{"compound": "ordered Mg₀.₅Zn₀.₅Te", "space_group": "Pna2₁, orthorhombic", "system": "(010) slab, 8.9 Å thin film", "method": "r2SCAN+D3(BJ)-ATM", "ionisation energy [eV]": 5.9}